Simulation summary

According to PET-MAD-S 1.6+D3(BJ) (machine-learned potential), tetragonal Cs2CaH2F2 (space group #139) (P = 2 GPa) (remark: without LO-TO splitting) has a highest zone-center phonon of 1065 cm-1.